## AlB2-type tantalum diboride in P6/mmm, no. 191, spin-orbit: if heavy
Eliashberg theory (on r²SCAN's linear response, with PBEsol's spin-orbit correction) results
T_c from the isotropic Eliashberg equations using r2SCAN with any SOC correction applied: 15.0 K
anisotropic Eliashberg Tc with the r2SCAN functional (incl. SOC correction, if any): 15.6 K
electron-phonon mass enhancement parameter λ: 1.14
electron-phonon-coupling-weighted log-average phonon energy: 19.0 meV
Sommerfeld constant from r2SCAN with any spin-orbit coupling correction included: 4.65 mJ/(mol K²)
defect-free London length λ_L calculated with r2SCAN, including the spin-orbit correction if any: 32 nm

## Ge3Y in Cmcm, no. 63, (041) surface
LDA results
WF: 4.45 eV

## CaAl2Si2-type As2BaCd2 in P-3m1, no. 164, temperature: 300, bands: hse06, doping: 19
Boltzmann transport at a constant relaxation time (r²SCAN's bands fitted to HSE06's, with spin-orbit coupling) results
n-type Seebeck coefficient S (10¹⁹ cm⁻³, 300 K, CRTA): -159 μV/K
electron conductivity effective mass at 300 K and a carrier concentration of 10¹⁹ cm⁻³: 0.13 m_0
N_v*K* for 10¹⁹ electrons/cm³ at T = 300 K: 3.7
maximum n-type power factor at 300 K (τ = 10 fs): 5.9 μW/(cm K²)
(S²σ)_max for electron doping along the highest-PF axis (CRTA, τ = 10 fs, T = 300 K): 9.1 μW/(cm K²)
n-type PF_best/PF_worst at 300 K and the optimal doping for the best axis: 234.7

## Na3P (sodium phosphide) in Fm-3m, no. 225, temperature: 600, bands: hse06, doping: 21
Boltzmann transport with scattering in proportion to the density of states (r²SCAN's bands fitted to HSE06's, with spin-orbit coupling) results
thermoelectric power for 10²¹ holes/cm³ at 600 K assuming a relaxation time inversely proportional to the density of states: 146 μV/K

## CoO8SnTa2 in P-42_1m, no. 113
r²SCAN+U results
formation energy per atom: -2.58 eV per atom

## Nd10Bi5O11 in I4/m
r²SCAN+rVV10 results
volume: 22.0 Å³ per atom

## RhTe2 (rhodium ditelluride) in Pnma, no. 62
r2SCAN results
B_0: 71 GPa

## Pb2ZrTiO6 (PZT 50/50) in I4mm, no. 107, (211) surface
r2SCAN results
remark: perhaps lowered by a distortion
γ_surf: 0.96 J m-2

## B6NbZr2 in P6/mmm, no. 191, spin-orbit: if heavy
r2SCAN results
electrical resistivity due to phonon scattering at 300 K in the direction of highest conductivity (r²SCAN plus any spin-orbit coupling correction): 7.21 μΩ cm
resistivity anisotropy ρ_max/ρ_min (r2SCAN, with any spin-orbit correction): 1.10
ρ_ph(77 K) from Ziman's resistivity formula: 0.58 μΩ cm
r2SCAN phonon-limited temperature coefficient of resistivity α at 300 K with any correction for spin-orbit coupling: 0.474 % per K
electron Drude lifetime τ_D at T = 300 K from r2SCAN, with spin–orbit correction if any: 15.2 fs
plasma energy ħω_p calculated with r2SCAN, including any SOC shift: 6.57 eV

## Cl3F4OTeV in Cm, no. 8, share: 20
HSE06 with 20% exact exchange results
HSE06 bandgap (20% HF exchange): 3.72 eV

## Y2RhAg in Fm-3m, (110) surface
PBEsol results
γ_surf: 1.13 J m-2

## Cr3FeO12Tb4 in P2_1/c, no. 14
r²SCAN+rVV10 results
remark: without scattering by spins
r2SCAN phonon thermal conductivity in the a direction at 300 K from Boltzmann transport theory: 7.22 W/(m K)
lattice thermal conductivity along the b axis at 300 K (BTE, r2SCAN): 7.93 W/(m K)
lattice thermal conductivity κ_L in the c direction at 300 K from the phonon BTE with the r2SCAN functional: 6.99 W/(m K)
direction-averaged phonon thermal conductivity of the isotopically pure crystal at 300 K from the Boltzmann transport equation with r2SCAN: 7.39 W/(m K)
phonon thermal conductivity κ_ph in the direction where it is highest, from the Boltzmann equation with r2SCAN at 300 K: 7.93 W/(m K)

## Br4Sb in Fd-3m, no. 227
G0W0@r²SCAN results
G0W0/r2SCAN relative band narrowing at E_F: -2 %
width of the occupied bands in r²SCAN-based single-shot GW: 1.14 eV
G0W0 quasiparticle weight at the Fermi level (r2SCAN starting point): 0.55

## MgZnMnTi3O8 in R3m
r2SCAN results
volume: 10.9 Å³ per atom

## MgN6Ti5 in C2/m, no. 12
phonons alone in r²SCAN, at 300 K results
mean free path of conduction electrons at 300 K with the r2SCAN meta-GGA: 4.4 nm

## Ge3In3Li2 in P6_3cm, no. 185
PBEsol results
B_0: 47 GPa

## Hf2OsW in Fm-3m, no. 225
r2SCAN results
volumetric mass density: 17.34 g/cm³
energy relative to the most stable decomposition products: 230 meV atom⁻¹
cohesive energy per atom: 7.45 eV per atom
density of states at the Fermi energy: 0.88 per eV per atom

## Pd3Pt5Se8 in Pmmm, no. 47
r2SCAN results
remark: without scattering by electrons
r2SCAN phonon thermal conductivity in the a direction at 300 K from Boltzmann transport theory: 22.83 W/(m K)
lattice thermal conductivity along the b axis at 300 K (BTE, r2SCAN): 23.99 W/(m K)
lattice thermal conductivity κ_L in the c direction at 300 K from the phonon BTE with the r2SCAN functional: 12.08 W/(m K)
direction-averaged phonon thermal conductivity of the isotopically pure crystal at 300 K from the Boltzmann transport equation with r2SCAN: 20.21 W/(m K)
phonon thermal conductivity κ_ph in the direction where it is highest, from the Boltzmann equation with r2SCAN at 300 K: 23.99 W/(m K)

## MgN3Zr2 in Immm, no. 71
r2SCAN results
difference in %R between polarizations (λ = 633 nm): 72 points
imaginary part of the interband dielectric function averaged over 800–2500 nm: 0.7
average C_abs/V of a small sphere in water (λ = 700–1350 nm): 19.8 μm² per μm³
average C_abs/V of a small sphere in water (λ = 400–700 nm): 16.6 μm² per μm³

## As3GaMn2Sr in R3m, no. 160, double counting: fixed, bands: r2scan, kelvin: 600
r²SCAN+DMFT at 600 K with a fixed double counting, paramagnetic, with an assumed rate for phonons results
remark: with mostly assumed scattering
DMFT resistivity at 600 K: 968 μΩ cm
DMFT thermopower in the paramagnetic state at 600 K: -23 μV/K

## B2O6PRb in Pna2_1, no. 33
r2SCAN results
formation energy per atom: -2.52 eV per atom

## CuIn8Tc2 in P4/mmm, no. 123
PBEsol results
shear modulus: 50 GPa
modulus of elasticity: 127 GPa

## CoS3Zn2 in I-4m2, no. 119, temperature: 300
Boltzmann equation in r²SCAN+rVV10 results
remark: without scattering by spins
r²SCAN+rVV10 κ_l,avg at T = 300 K: 34.2 W/(m K)
κ_lat along the lowest-conductivity axis (T = 300 K, BTE, r²SCAN): 28.81 W/(m K)
max-to-min anisotropy ratio of the phonon thermal conductivity at 300 K from r²SCAN BTE calculations: 1.28

## Ge4O11Te in P-1, no. 2
r2SCAN results
magnetic moment per atom: 0.00 Bohr magnetons per atom

## Bi2O9Ti3 in P2_1/m, no. 11
r²SCANh results
magnetic moment per atom: 0.00 Bohr magnetons per atom

## InLiPb2 in P4/mmm, no. 123, (212) surface
r2SCAN results
γ_surf: 0.39 J m-2

## BaCuNd3Te4 in R3m, no. 160
r2SCAN results
formation energy per atom: -1.37 eV per atom

## O3TiV in R3c, no. 161, (10-14) surface
r²SCAN+U results
γ_surf: 1.65 J m-2

## WON in P21/c
HSE06 results
calculated band gap E_g: 0.84 eV

## Cd7MgTe8 in F-43m, no. 216, (100) surface
r²SCAN+rVV10 results
γ_surf: 0.45 J m-2

## Li2Mg4Si2Te in P-3m1, no. 164
HSE06+D3 results
magnetic moment per atom: 0.00 Bohr magnetons per atom

## AlCuP4Si2 in I-4, no. 82
HSE06 results
calculated band gap E_g: 1.63 eV